Calculated properties

crystal  symmetry  system  method  remark  result
GaAl$_3$N$_3$As  P3m1  -1.6% biaxial strain in the (0001) plane  PBEsol  doubtful  strain energy 4.873 meV atom⁻¹
Li2RbAs  R-3m  -  PBEsol+D3(BJ)  -  calculated E$_{gap}$ 0.46 eV